First-principles data

Crystal & Symmetry & Case & Functional & Remark & Result & measured \\
\hline
Y2GeC & R-3m & - & LDA & - & calculated energy band gap 0.0 eV & - \\
Ta$_5$Co & P2/m & - & r2SCAN & - & atomic volume 17 A^3/atom & - \\
Na$_4$H$_4$TeS$_3$ & Cm & - & r2SCAN & - & electron effective mass 0.28 m_0 & - \\
YNi4Cu & F-43m & - & SevenNet-0 (machine-learned potential) & - & longitudinal sound speed in the polycrystalline material 5.093 km s⁻¹; shear sound speed (polycrystalline) 2.236 km s⁻¹; Debye temperature from elastic wave velocities 315.4 K & - \\
SrMgAg$_2$Zn$_2$ & P-3m1 & - & optB88-vdW & - & formation energy from the elements -0.3 eV per atom & - \\
TaV2C3 & P-6m2 & - & SevenNet-l3i5 (machine-learned potential) & - & bulk modulus B$_0$ 296 GPa & - \\
MgTlBiCl6 & P312 & - & HSE06 & without LO-TO splitting & top zone-centre optical mode 266 cm-1 & - \\
NiWO4 & P2/c & -2% biaxial strain in the (001) plane & HSE06 & not the ground state & calculated energy band gap 3.4 eV & unstrained NiWO4 (wolframite, P2/c): band gap = 2.97 eV \\